DFT results

An O atom (neighbours Ga at 1.82 Å (which has 4 O), Ga at 1.84 Å (4 O), Zn at 2.05 Å (4 O)) in amorphous GaZnO_x (Ga/Zn = 2/1) (defect-free, melt-quenched sample 4, broadened by 1 eV, energy scale aligned to the experimental peak of ZnO) was studied in LAK with a full core hole on r2SCAN geometries (remark: not checked against measurements; a learned potential made the glass), where its peak cross-section of the O K-edge absorption (1st of 3 peaks) equals 1.05 Mb, its peak cross-section of the O K-edge absorption (2nd of 3 peaks) equals 0.92 Mb and its peak cross-section of the O K-edge absorption (3rd of 3 peaks) equals 0.37 Mb.
An O atom (neighbours Ga at 1.82 Å (which has 4 O), Zn at 1.95 Å (4 O), Ga at 1.96 Å (3 O); 3.04 Å from the defect) at an O vacancy (charge 0; the missing O was bonded to 1 In and 2 Ga; nearest metals Ga at 1.5 Å, In at 1.7 Å, Ga at 2.5 Å, Zn at 3.3 Å and In at 3.4 Å) in underdense amorphous InGaZnO4 of density 5.53 g/cm³ (smeared by 1 eV, energy axis anchored to the peak position measured for ZnO) was studied in r2SCAN with a full core hole (remark: not checked against measurements; a learned potential made the glass), where its peak cross-section of the O K-edge absorption (1st of 3 peaks) equals 1.11 Mb, its peak cross-section of the O K-edge absorption (2nd of 3 peaks) equals 0.51 Mb and its peak cross-section of the O K-edge absorption (3rd of 3 peaks) equals 0.50 Mb.
An O atom (neighbours Ga at 1.88 Å (which has 4 O), Zn at 1.92 Å (3 O), In at 2.06 Å (4 O); 2.83 Å from the defect) at an O vacancy (charge +2; the missing O was bonded to 2 In and 1 Zn; nearest metals In at 2.2 Å, In at 2.3 Å, Zn at 2.5 Å, Zn at 2.9 Å and Ga at 3.5 Å) in amorphous phase of In-Ga-Zn-O with 2:1:2 cation stoichiometry (smeared by 1 eV, energy axis anchored to the peak position measured for ZnO) was studied in LAK with a full core hole on r2SCAN geometries (remark: not checked against measurements; a learned potential made the glass), where its peak cross-section of the O K-edge absorption (1st of 2 peaks) equals 1.00 Mb and its peak cross-section of the O K-edge absorption (2nd of 2 peaks) equals 0.38 Mb.
The mean spectrum of 8 random O atoms in amorphous Ga-Zn oxide (Ga:Zn = 5:1) (defect-free, quenched sample 4, 1 eV broadening, energy scale calibrated to ZnO's measured peak) was studied in LAK with a full core hole on r2SCAN geometries (remark: not checked against measurements; a learned potential made the glass), where its peak cross-section of the O K-edge absorption (the only peak) equals 1.06 Mb.
An O atom (neighbours Zn at 1.93 Å (which has 4 O), Zn at 1.96 Å (5 O), Zn at 1.99 Å (4 O), Zn at 2.06 Å (4 O)) in amorphous In-Ga-Zn oxide (In:Ga:Zn = 2:1:3) (defect-free, quenched sample 5, 1 eV broadening, energy scale calibrated to ZnO's measured peak) was studied in r2SCAN with a full core hole (remark: not checked against measurements; a learned potential made the glass), where its peak cross-section of the O K-edge absorption (1st of 3 peaks) equals 1.16 Mb, its peak cross-section of the O K-edge absorption (2nd of 3 peaks) equals 1.18 Mb and its peak cross-section of the O K-edge absorption (3rd of 3 peaks) equals 0.38 Mb.
An O atom (neighbours Ga at 1.92 Å (which has 4 O), Zn at 2.00 Å (4 O), Zn at 2.01 Å (4 O), Zn at 2.15 Å (4 O); 3.04 Å from the defect) at an O vacancy (charge 0; the missing O was bonded to 2 Ga and 1 Zn; nearest metals Ga at 1.7 Å, Zn at 1.9 Å, Ga at 2.9 Å, Ga at 3.0 Å and Ga at 3.6 Å) in amorphous GaZnO_x (Ga/Zn = 1/1) (smeared by 1 eV, energy axis anchored to the peak position measured for ZnO) was studied in r2SCAN with half a core hole (remark: not checked against measurements; a learned potential made the glass; includes a lasting rearrangement of the glass), where its peak cross-section of the O K-edge absorption (1st of 3 peaks) equals 1.26 Mb, its peak cross-section of the O K-edge absorption (2nd of 3 peaks) equals 1.10 Mb and its peak cross-section of the O K-edge absorption (3rd of 3 peaks) equals 0.50 Mb.
Within LAK with a full core hole on r2SCAN geometries, an O atom (neighbours In at 2.10 Å (which has 5 O), In at 2.15 Å (5 O), In at 2.21 Å (5 O), In at 2.52 Å (6 O); 2.56 Å from the defect) at an O vacancy (charge 0; the missing O was bonded to 3 In; nearest metals In at 1.5 Å, In at 2.1 Å, In at 2.5 Å, Zn at 2.8 Å and Zn at 3.3 Å) in amorphous phase of In-Ga-Zn-O with 4:2:3 cation stoichiometry (smeared by 1 eV, energy axis anchored to the peak position measured for ZnO) (remark: not checked against measurements; a learned potential made the glass) is found to have a peak cross-section of the O K-edge absorption (1st of 4 peaks) of 0.68 Mb, a peak cross-section of the O K-edge absorption (2nd of 4 peaks) of 0.68 Mb, a peak cross-section of the O K-edge absorption (3rd of 4 peaks) of 0.60 Mb and a peak cross-section of the O K-edge absorption (4th of 4 peaks) of 0.42 Mb.
Within r2SCAN with a full core hole, an O atom (neighbours Zn at 2.08 Å (which has 5 O), In at 2.11 Å (6 O), In at 2.11 Å (5 O), In at 2.50 Å (6 O)) in amorphous In-Zn oxide (In:Zn = 2:1) (defect-free, quenched sample 5, 1 eV broadening, energy scale calibrated to ZnO's measured peak) (remark: not checked against measurements; a learned potential made the glass) is found to have a peak cross-section of the O K-edge absorption (1st of 3 peaks) of 1.20 Mb, a peak cross-section of the O K-edge absorption (2nd of 3 peaks) of 0.85 Mb and a peak cross-section of the O K-edge absorption (3rd of 3 peaks) of 0.56 Mb.